DFT results

With r2SCAN+rVV10, we obtain for the reaction Ru(tmm)(CO)3 → Ru(tmm)(CO)2* + CO* (Ru(tmm)(CO)3 = tricarbonyl(trimethylenemethane)ruthenium) at a full inhibitor layer of 1,2,4-triazole (bound by triazole → C2H3N3*; 3.8 per nm²) on clean Ru(0001) surface (1.57 nm² cell) (remark: an unconfirmed saddle; the inhibitors move aside, over an unknown barrier) a d_short(Ru-C) of the reacting pairs at the TS of 1.87 Å, a TS Ru···C distance, longer reacting contact of 2.63 Å and a transition-state Ru–Ru distance between the reacting atoms of 3.71 Å.